hybrid DFT (HSE06) run on AuFe16Ir in C2/m (remark: doubtful: it includes the strain energy of another functional's geometry) finished: energy of mixing from Fe8Ir and Fe8Au in the I4/mmm structure = 9.845 meV/atom